[HSE06 on r2SCAN geometries] amorphous InGaZnO4, O atom (bonded to 3 Ga; 2.62 Å from the defect) at interstitial H (charge -1; as H on metal; nearest metals Zn at 1.6 Å, Ga at 1.8 Å, Ga at 2.7 Å, In at 3.1 Å and Ga at 3.3 Å) (remark: such values missed their lab check; a learned potential made the glass; usually not the lowest form at this charge): oxygen-17 quadrupolar coupling C_Q = 5.95 MHz
[LAK on r2SCAN geometries] amorphous In-Ga-Zn oxide (In:Ga:Zn = 2:1:2), O atom (bonded to 3 In; 3.59 Å from the defect) at an O vacancy holding one H (charge +1; as H on metal; the missing O was bonded to 1 In, 1 Ga and 1 Zn; nearest metals Ga at 1.6 Å, Zn at 2.0 Å, In at 2.4 Å, Zn at 3.5 Å and Zn at 3.7 Å) (remark: such values missed their lab check; a learned potential made the glass): oxygen-17 quadrupolar coupling C_Q = 2.78 MHz
[r2SCAN meta-GGA] amorphous In-Ga-Zn oxide (In:Ga:Zn = 1:2:1), O atom (of a hydroxyl; neighbours In at 2.12 Å (which has 6 O), In at 2.31 Å (6 O); H at 0.967 Å; 0.97 Å from the defect) at interstitial H (charge +1; as a hydroxyl; nearest metals In at 2.7 Å, Ga at 2.9 Å, In at 2.9 Å, Ga at 3.2 Å and Ga at 3.3 Å) (remark: such values missed their lab check; a learned potential made the glass; includes a lasting rearrangement of the glass): oxygen-17 quadrupolar coupling C_Q = -6.56 MHz, electric field gradient asymmetry parameter = 0.23
[r2SCAN meta-GGA] amorphous In-Zn oxide (In:Zn = 5:1), O atom (bonded to 3 In at 2.05 to 2.17 Å), defect-free, quenched sample 1 (remark: such values missed their lab check; a learned potential made the glass): oxygen-17 quadrupolar coupling C_Q = -4.60 MHz, electric field gradient asymmetry parameter = 0.54
[LAK on r2SCAN geometries] amorphous InGaZnO_x (In/Ga/Zn molar ratio 3/1/2), O atom (bonded to 1 In and 3 Zn; 3.79 Å from the defect) at an O vacancy holding one H (charge +1; as H on metal; the missing O was bonded to 2 In and 1 Ga; nearest metals In at 2.0 Å, In at 2.4 Å, Ga at 2.4 Å, Ga at 3.2 Å and Zn at 3.5 Å) (remark: such values missed their lab check; a learned potential made the glass): oxygen-17 quadrupolar coupling C_Q = 2.94 MHz
[HSE06 on r2SCAN geometries] amorphous InGaZnO_x (In/Ga/Zn molar ratio 1/3/6), O atom (bonded to 1 In and 2 Zn; 2.55 Å from the defect) at an O vacancy holding one H (charge -1; as H on metal; the missing O was bonded to 1 In, 2 Ga and 1 Zn; nearest metals Ga at 1.7 Å, Ga at 1.7 Å, Zn at 1.9 Å, In at 2.6 Å and Ga at 3.2 Å) (remark: such values missed their lab check; a learned potential made the glass; metals trap two of the electrons, and in HSE06 such forms are almost never as stable as charge +1): oxygen-17 quadrupolar coupling C_Q = -3.52 MHz
[HSE06 on r2SCAN geometries] In2O3 (amorphous), O atom (bonded to 4 In; 3.14 Å from the defect) at an O vacancy (charge 0; the missing O was bonded to 4 In; nearest metals In at 2.0 Å, In at 2.0 Å, In at 2.4 Å, In at 2.7 Å and In at 4.0 Å) (remark: such values missed their lab check; a learned potential made the glass; it may ionize in a larger cell): oxygen-17 quadrupolar coupling C_Q = 0.94 MHz
[LAK on r2SCAN geometries] amorphous In-Ga oxide (In:Ga = 1:1), O atom (neighbours In at 2.17 Å (which has 6 O), In at 2.18 Å (6 O), In at 2.20 Å (5 O), In at 2.24 Å (4 O); 3.14 Å from the defect) at an O vacancy holding one H (charge -1; as H on metal; the missing O was bonded to 4 In; nearest metals In at 2.1 Å, In at 2.3 Å, In at 2.3 Å, In at 2.6 Å and Ga at 3.1 Å) (remark: such values missed their lab check; a learned potential made the glass; it may ionize in a larger cell; metals trap two of the electrons, and in HSE06 such forms are almost never as stable as charge +1): oxygen-17 quadrupolar coupling C_Q = -1.40 MHz, electric field gradient asymmetry parameter = 0.75
[LAK on r2SCAN geometries] a-InGaO (In:Ga = 1:2), O atom (bonded to 1 In and 2 Ga; 3.49 Å from the defect) at an O vacancy (charge 0; the missing O was bonded to 1 In and 3 Ga; nearest metals In at 1.8 Å, Ga at 1.9 Å, Ga at 2.3 Å, Ga at 2.3 Å and Ga at 3.2 Å) (remark: such values missed their lab check; a learned potential made the glass): oxygen-17 quadrupolar coupling C_Q = 4.51 MHz
[r2SCAN meta-GGA] amorphous InGaZnO_x (In/Ga/Zn molar ratio 2/1/1), O atom (bonded to 3 In; 3.44 Å from the defect) at an O vacancy (charge 0; the missing O was bonded to 1 In, 1 Ga and 1 Zn; nearest metals Ga at 1.5 Å, In at 1.9 Å, Zn at 2.5 Å, Ga at 3.4 Å and Zn at 3.5 Å) (remark: such values missed their lab check; a learned potential made the glass): oxygen-17 quadrupolar coupling C_Q = 4.08 MHz, electric field gradient asymmetry parameter = 0.50
[LAK on r2SCAN geometries] amorphous InGaZnO_x (In/Ga/Zn molar ratio 4/2/3), O atom (bonded to 1 In, 1 Ga and 1 Zn; 3.19 Å from the defect) at an O vacancy holding one H (charge -1; as H on metal; the missing O was bonded to 3 In; nearest metals In at 1.7 Å, In at 2.1 Å, In at 2.3 Å, Ga at 3.0 Å and Zn at 3.1 Å) (remark: such values missed their lab check; a learned potential made the glass; it may ionize in a larger cell; metals trap two of the electrons, and in HSE06 such forms are almost never as stable as charge +1; the sign means little, as η is near 1): oxygen-17 quadrupolar coupling C_Q = 4.39 MHz
[LAK on r2SCAN geometries] amorphous InGaZnO_x (In/Ga/Zn molar ratio 4/1/1), O atom (bonded to 3 In and 1 Ga; 2.71 Å from the defect) at an O vacancy holding two H (charge +2; as one H on metal and a hydroxyl; the missing O was bonded to 2 In, 1 Ga and 1 Zn; nearest metals In at 1.6 Å, Ga at 2.4 Å, In at 2.5 Å, Zn at 2.8 Å and In at 3.7 Å) (remark: such values missed their lab check; a learned potential made the glass): oxygen-17 quadrupolar coupling C_Q = 2.40 MHz